MnCo4Al5 [P4/mmm], +1.5% uniaxial strain along [100], other dimensions held by PET-OMat-S (machine-learned potential) -> strain energy 2.137 meV/atom, uniaxial stress (tension positive) 3.729 GPa
tetragonal K<sub>2</sub>BaIrO<sub>4</sub> [I-4m2], (001) plane strained biaxially by -1% by MACE-MPA-0 (machine-learned potential) -> strain energy 1.682 meV/atom, average in-plane normal stress (+ tensile, − compressive) -1.521 GPa
trigonal ordered HfS<sub>1.2</sub>Te<sub>0.8</sub> [P3m1], (0001) plane strained biaxially by +1.5% by r2SCAN+D3(BJ) -> strain energy 4.023 meV/atom, average in-plane normal stress (+ tensile, − compressive) 1.851 GPa
tetragonal Hg<sub>2</sub>MgSTe<sub>2</sub> [I-4m2], (110) plane strained biaxially by -0.5% by r2SCAN -> strain energy 0.199 meV/atom, average in-plane normal stress (+ tensile, − compressive) -0.184 GPa